First-principles data

rhombohedral HgCd₃SrBa in R3m, No. 160
functional: PET-OMAD-S (machine-learned potential)
bulk modulus B: 34 GPa

rhombohedral NiSrH₆ in R3̄m, No. 166
functional: PBEsol
bulk modulus B: 41 GPa

LaAg4Sn in F-43m
functional: PBEsol
bulk modulus B: 88 GPa

2H-BaNiO3 in P63/mmc
functional: HSE06
bulk modulus B: 97 GPa

cubic BiZnCu in F4̄3m, No. 216
functional: PBEsol
bulk modulus B: 78 GPa

cubic CrLaF₆ in Fm3̄m, No. 225
functional: PBEsol+U
bulk modulus B: 85 GPa

trigonal NiSiP₂ in P3m1, No. 156
functional: PBEsol
bulk modulus B: 115 GPa

Zn4Te3Se in R-3m
functional: PET-MAD-S 1.6+D3(BJ) (machine-learned potential)
bulk modulus B: 28 GPa

monoclinic Ga₅AlTe₆ in Cm, No. 8
functional: rVV10
remark: doubtful: it relaxed to a cell whose proportions differ from the given one's by over 8%
bulk modulus B: 26 GPa

rhombohedral Co₉Nb₂Ta in R3̄m, No. 166
functional: MACE-MPA-0 (machine-learned potential)
bulk modulus B: 232 GPa

triclinic GaAlIn₂Se₄ in P1, No. 1
functional: PET-OMat-S (machine-learned potential)
bulk modulus B: 11 GPa

tetragonal Al₄Rh₂CoMn in I4mm, No. 107
functional: MACE-MPA-0 (machine-learned potential)
bulk modulus B: 150 GPa